Calculated properties

According to r2SCAN, Au9InSn2 in P-1 has a formation energy of 0.0 eV per atom.
At the r2SCAN+U level, CaCuF4 in I41/a shows a magnetic moment of 0.0 μB per atom.